Calculated properties

r²SCAN+rVV10 gives tetrakis(dimethylamido)hafnium adsorbed on a full inhibitor layer of benzaldehyde (bound by benzaldehyde → C7H5O* + ½ H2; 2.0 per nm²), less one molecule per cell, on bare (110) face of tungsten (1.48 nm² supercell) a shortest adsorbate–surface N–W distance (N of the adsorbate, W of the surface) of 2.23 Å, a shortest adsorbate–surface Hf–W distance (Hf of the adsorbate, W of the surface) of 2.91 Å, a vertical distance of the precursor's Hf above the undisturbed layer's highest heavy atom of 0.2 Å and a Bader net charge of the adsorbate of -0.27 e.